Simulation summary

| Compound | Space group | Case | Theory | Remark | Result |
|---|---|---|---|---|---|
| baddeleyite-type hafnium oxide | - | complex of an indium atom occupying a hafnium lattice site and an aluminum atom occupying a hafnium lattice site, charge -1, spin 1/2, about C1 symmetry, nucleus: O with 3 Hf at 2.10 to 2.14 Å and 1 O at 2.15 Å, 2.15 Å from the atom with the most spin | HSE06 hybrid DFT | this charge is never the stable one | principal ¹⁷O hyperfine value (smallest in size) -9.59 MHz; principal ¹⁷O hyperfine value (middle in size) -10.0 MHz; principal ¹⁷O hyperfine value (largest in size) -195 MHz; core-polarization part of the isotropic ¹⁷O hyperfine coupling 52.5 MHz |
| BN | F-43m | interstitial Au, in the lowest form on its migration path | DFT (PBEsol) | not checked against measurements | relaxation volume (charge +1, Fermi level at the valence band top) 24.0 Å³; relaxation volume (charge +1, Fermi level at the conduction band bottom) 24.4 Å³ |
| amorphous oxide of In and Ga in the atomic ratio 3:1 | - | O atom (bonded to 1 In and 1 Ga; 2.71 Å from the defect) at interstitial H (charge +1; as a hydroxyl; nearest metals In at 2.5 Å, In at 2.7 Å, In at 2.9 Å, In at 3.0 Å and In at 3.1 Å) | HSE06 on r2SCAN geometries | such values missed their lab check; a learned potential made the glass | quadrupole coupling C_Q of ¹⁷O -6.31 MHz |
| bare WC(0001), ending in W | - | ordered monolayer of the thiol C6H6S (R-SH → RS* + ½ H2, R = phenyl), coverage 4.55 molecules nm⁻², 2 per surface cell | optB88-vdW on rev-vdW-DF2 geometries | not checked against measurements | reaction energy per molecule (from the uncoated surface and the gas, negative if favourable) -2.77 eV |
| fluorinated (-111) surface of monoclinic ZrO2 with 18.0 F atoms per nm² | - | reaction Zr* + 4 F* + NH3(g) → Zr vacancy + ZrF4(NH3)(g) at a top Zr atom (originally bonded to 6 F; already out on the surface, 6.4 Å from its lattice site), rebuilt surface geometry, in-plane cell area 1.33 nm² | rev-vdW-DF2//r2SCAN+rVV10 | not checked against measurements; the surface has many rebuilt forms, and lower ones may exist; the surface is metastable, as it has a lower form | overall reaction energy per atom removed 1.08 eV |
| monoclinic gallium oxide | - | complex of a tin atom occupying a gallium lattice site and a calcium atom occupying a gallium lattice site, lowest-energy configuration for each charge state | HSEsol | the supercell may bias an open shell's anisotropy; not checked against measurements | slope of the formation energy with tensile biaxial strain in the (001) plane (charge +1, Fermi level at the valence band top) -282 meV/%; slope of the formation energy with tensile strain under uniaxial stress along [100] (charge +1, Fermi level at the valence band top) -40 meV/% |
| HCOO on N(CH3)2-precovered Mo(110) (2.7 N(CH3)2/nm²) | - | 1.12 nm² surface supercell | rev-vdW-DF2 | this method missed its lab check on clean surfaces | formation energy (against H2O(g), CH4(g) and H2(g)) -0.27 eV; change in adsorption energy from the clean surface (positive if weaker) -0.11 eV |
| Sc-Al compound ScAl | Pm-3m | osmium atom occupying an aluminum lattice site, chemical-potential range limited by precipitation of the pure elements or by vacancies forming spontaneously, without other compounds as competing phases | PBEsol on r2SCAN geometries | not checked against measurements | solution energy (Sc-rich, Os from bulk Os) -1.31 eV; solution energy (Al-rich, Os from bulk Os) -0.38 eV |
| V_O near the a-Al2O3/1L-MoS2 interface | - | layer: amorphous Al2O3, distance from interface 2: 4.8 Å, bonded atoms: 3 Al | HSE06+D3(BJ) | one site in one model; one charge is only metastable; a lower structure may be missing; this method missed its lab check | transition level above valence band of monolayer MoS2 (+2/+1) 3.05 eV; transition level below conduction band of monolayer MoS2 (+2/+1) -0.93 eV; transition level above valence band of amorphous Al2O3 (+2/+1) 3.97 eV; transition level below conduction band of amorphous Al2O3 (+2/+1) 1.47 eV |
| a single Pd adatom on Ru(0001), with a full layer of H in fcc hollows | - | - | r2SCAN+rVV10 | this method missed its lab check on barriers | hopping diffusion barrier in the easiest direction 0.340 eV |
| Pca2_1 ZrO2:Sr with 3.12% Sr on the cation sublattice and 1.56% compensating plus 3.12% uncompensated V_O on the O sublattice | - | unstressed, one Zr31SrO61 SQS, uniform polarization inversion, SA-type oxygen displacement across the cation planes, Pbcm structure on the path | r2SCAN+rVV10 | not checked against measurements | switching barrier 122.6 meV per formula unit; energy of the reversed state relative to the start, with the dopants left in place 11.9 meV per formula unit; spontaneous polarization (half the charge switched along c) 64.4 μC/cm² |
| unmodified iridium (111) | - | ordered monolayer of the amine C8H19N (R-NH2 → RNH2*, R = octyl), coverage 4.49 molecules nm⁻², 2 per surface cell | optB88-vdW on rev-vdW-DF2 geometries | not checked against measurements; noisy by about 0.05 eV | work function of the uncoated surface 5.77 eV |
| reaction Al(C2H5)3* → Al(C2H5)2* + C2H5* on Al-terminated RuAl(100) precovered with 2.5 Me-amd per nm² | - | 1.61 nm² cell, Me-amd: N,N'-dimethylacetamidinate | harmonic transition-state theory on r2SCAN+rVV10//rev-vdW-DF2 | the same calculation in rev-vdW-DF2 missed its lab check on clean surfaces' barriers; the layer rearranges into a higher form than its reference, and a lower one may exist; may be too fast, as any rise to the separated fragments isn't counted | log10 of the forward rate constant in s⁻¹ (200 °C) 2.1; log10 of the forward rate constant in s⁻¹ (300 °C) 4.1; log10 of the forward rate constant in s⁻¹ (400 °C) 5.4; log10 of the reaction probability per collision from the gas (300 °C, if the layer doesn't block it) -6.3 |
| V_O defect in amorphous In-Sn oxide, In/Sn = 5/1 | - | average over sites | r2SCAN + transition-state theory | a learned potential made the glass; not checked against measurements | log10 of the lowest-barrier hop's rate per second (charge +2, the vacancy moves, at 100 °C) 3.7; log10 of the lowest-barrier hop's rate per second (charge +2, the vacancy moves, at 250 °C) 6.3; log10 of the lowest-barrier hop's rate per second (charge +2, the vacancy moves, at 400 °C) 7.7 |
| gallium phosphide | - | complex of a phosphorus vacancy and a nitrogen atom occupying a phosphorus lattice site, charge state +1, C1 symmetry | HSE06 at r2SCAN's lattice | - | bond length N-Ga (the shortest at the defect, 64-site cell, one k-point) 1.950 Å |
| near-interfacial O_i defect in an a-HfO2/a-In2O3 stack | - | 6.9 Å inside a-In2O3 from interface 1, coordinated by 2 O (q = +2) or 4 In (q = -2) | HSE06 hybrid DFT | one site in one model; its depth differs with its charge | net spin moment (charge state +2) 0.00 μB; length of the O atom's shortest bond, to O (charge state +2) 1.412 Å; intrinsic atomic orbital (IAO) charge of the O atom (charge state +2) 0.00 e |
| substitutional N on the O site at the (101)-oriented head-to-tail 90° domain wall of tetragonal PbTiO3 | - | q = -1, defect site (0.5, 0.5, 0) in the nonpolar parent cell, 89 Å² of wall per defect | r2SCAN on r2SCAN+rVV10 geometries | not checked against measurements; a lower bound | barrier for the same area of wall without the defect 0.047 eV |
| bismuth diffusion in the Rh lattice | - | - | RPBE | the same calculation in r2SCAN missed its lab check | activation energy including any defect formation 2.94 eV |
| substrate-free ZrO2 film 6 cation layers thick, cut parallel to the (101) plane of the tetragonal P42/nmc crystal | - | indexed to lattice parameters 3.6, 3.6 and 5.2 Å, clean slab, each 45 Å² surface cell containing 1 O vacancy and 1 Ca on outermost-layer Zr sites | PBEsol on r2SCAN+rVV10 geometries | the same calculation in r2SCAN+rVV10 missed its lab check; the doped film is only metastable with the dopants in the middle; includes a rearrangement of a face with the dopants in the middle | segregation energy from the film's middle (negative if favorable) -1.399 eV per Ca |
| (101)-oriented alpha-cristobalite SiO2 with 4.9 Q3 Si-OH surface sites per nm² | - | band of the O-H stretch of weakly hydrogen-bonded OH bonded to Si (the lower in wavenumber of 2 such; one mode per cell) at the reacting site before the step Al-O-H* + HfCl4 → Al-O-HfCl3* + HCl (earlier: AlMe3 monomer binds at O-H and loses Me as CH4, then H2O replaces the grafted group's Me with OH, releasing CH4 (twice)), 1.6 nm² supercell | rev-vdW-DF2 | not checked against measurements | infrared intensity (per cell, field normal to the surface) 15 km/mol |
| polar Pca2₁ phase of Hf0.5Zr0.5O2 with 12.5 cat.% Sc and compensating vacancies on 3.12% of O sites | - | (111)-oriented film at 0% epitaxial strain, biaxial, one Hf14Zr14Sc4O62 special quasirandom structure, uniform switching in which polar layers become spacers and vice versa | DFT-LDA | the same calculation in r2SCAN+rVV10 missed its lab check; real films switch at far lower fields | intrinsic coercive field from the path's steepest slope (forward) 9.4 MV/cm; intrinsic coercive field from the path's steepest slope (backward) 4.0 MV/cm |
| C | Fd-3m | Ir on C's site, net spin 0 μB at charge +1 and 1 μB at charge 0 | HSE06 hybrid DFT | such energies were too low in their lab check | vertical emission energy if radiative (electron capture at charge +1) 1.88 eV; vertical photoionization energy (electron release from charge 0) 2.49 eV; vertical emission energy if radiative (hole capture at charge 0) 2.80 eV; vertical photoionization energy (hole release from charge +1) 3.41 eV |
| otherwise H-terminated Si(001)-(2×1) | - | reaction Si2Cl6(g) → Si2Cl5* + Cl* (dissociative adsorption) at neighbouring atoms of two dimers in one row (bare Si and bare Si), surface cell area 2.36 nm² | HSE06-D3(BJ)//r2SCAN+rVV10 | r2SCAN+rVV10 missed its lab check on barriers | activation barrier (from the adsorbed state) 0.21 eV; transition-state energy (relative to the separated reactants) -0.60 eV; reverse barrier 2.50 eV; overall barrier (largest rise from any state to a later one) 0.21 eV |
| Pca2_1 Hf0.5Zr0.5O2(111) ferroelectric capacitor with Pt(111) electrodes under short-circuit boundary conditions | - | 6 cation planes thick, ordered alloy, fcc Pt strained to fit the film, abrupt single-domain model, polarization counted from cubic fluorite, with Nb in place of all the outermost cations and 1/2 O added for each outermost cation at its top interface, polarized toward the top interface | PBEsol on r2SCAN+rVV10 geometries | not checked against measurements; an electrode reconstructed; rough, as the potential in the film isn't linear; the film became distorted at an interface; an electrode reconstructed in the reference capacitor | shift of the top interface's electron barrier from the stoichiometric interface's -0.41 eV |
| amorphous In-Ga oxide (In:Ga = 1:5) | - | O atom (bonded to 3 Ga; 3.74 Å from the defect) at interstitial H (charge +1; as a hydroxyl; nearest metals Ga at 2.3 Å, Ga at 2.5 Å, Ga at 2.6 Å, Ga at 2.7 Å and Ga at 2.9 Å) | HSE06 on r2SCAN geometries | such values missed their lab check; a learned potential made the glass | quadrupole coupling C_Q of ¹⁷O 3.22 MHz |
| gas-phase ligand transfer Ir(hfacac)(CO)2 + AlCl3 -> IrCl(CO)2 + Al(hfacac)Cl2 | - | hfac: hexafluoroacetylacetonate | ωB97X-D3(BJ) | - | reaction entropy at 298 K and 1 bar 20.3 J/(mol K); zero-point contribution to the reaction enthalpy -0.6 kJ/mol |
| Al7BN8 | Cm | silicon at an interstitial site, chemically ordered alloy | DD-RSH-CAM | a lower state may be missing; not converged with the cell's size; this method missed its lab check on levels | zero phonon line (hole capture at charge +1) 3.80 eV; relaxation energy (hole capture at charge +1) 1.00 eV; mean phonon energy (hole capture at charge +1) 103 meV; lower bound on the Huang Rhys factor (hole capture at charge +1) 9.7; classical barrier to nonradiative capture (hole capture at charge +1) 1.96 eV; emission peak if radiative (hole capture at charge +1) 2.80 eV |
| amorphous oxide with a metal composition of In:Ga:Zn = 4:1:1 | - | O atom (bonded to 3 In and 1 Ga; 3.22 Å from the defect) at an O vacancy (charge +2; the missing O was bonded to 4 In; nearest metals In at 2.2 Å, In at 2.5 Å, In at 2.5 Å, In at 2.6 Å and In at 3.1 Å) | HSE06 on r2SCAN geometries | such values missed their lab check; a learned potential made the glass | quadrupole coupling C_Q of ¹⁷O -3.13 MHz |
| planar-constrained hexagonal h-ZnO with 16.7% of the cations replaced by Mn | - | zero external stress, random alloy modelled by one Zn40Mn8O48 SQS | r2SCAN meta-GGA | not checked against measurements; a structure has almost no gap, so the k-mesh may be too coarse; sensitive to the k-mesh or electronic state | energy relative to the wurtzite phase 100.4 meV per formula unit |
| InN (space group P6_3mc) doped with 8.9×10²⁰ cm⁻³ of S replacing 2.78% of the N atoms | - | without spin-orbit coupling, periodic arrangement of neutral dopant atoms, undoped bulk r2SCAN cell dimensions | r2SCAN meta-GGA | not checked against measurements | Fermi level above the conduction band edge (undoped host with as many electrons in jellium) 1.585 eV |
| atomic Ru adsorbed on Ru/Si-terminated CsCl-type RuSi(110) precovered with 14.4 Si per nm² | - | 0.97 nm² surface supercell | r2SCAN+rVV10//rev-vdW-DF2 | the same calculation in rev-vdW-DF2 missed its lab check on clean surfaces | formation energy (against Ru(s)) -0.58 eV; change in adsorption energy from the clean surface (positive if weaker) -2.23 eV |
| gallium nitride | - | complex of an iron atom occupying a gallium lattice site and a calcium atom occupying a gallium lattice site, charge -1, spin 5/2, about Cs symmetry, nucleus: Ga with 4 N at 1.94 to 1.96 Å, 3.19 Å from the atom with the most spin, mean of 2 alike | HSE06 hybrid DFT | the isotropic part lacks core polarization | principal ⁶⁹Ga hyperfine value (smallest in size) 4.62 MHz; principal ⁶⁹Ga hyperfine value (middle in size) 5.43 MHz; principal ⁶⁹Ga hyperfine value (largest in size) 7.75 MHz |